compound & case & method & guest harmonic frequency ω (7th highest mode, fixed sheet) [cm^-1] & guest harmonic frequency ω (8th highest mode, fixed sheet) [cm^-1] & guest harmonic frequency ω (9th highest mode, fixed sheet) [cm^-1] & guest harmonic frequency ω (10th highest mode, fixed sheet) [cm^-1] & guest harmonic frequency ω (11th highest mode, fixed sheet) [cm^-1] & ν_imag along the path (sheet atoms frozen) [cm^-1] \\
\hline
one NH3 molecule on free-standing graphene with a six-atom hole (one ring) whose 6 rim atoms each carry one H & at the transition state for passing through & r²SCAN+rVV10 & 571 & 444 & 408 & 278 & 266 & 186 \\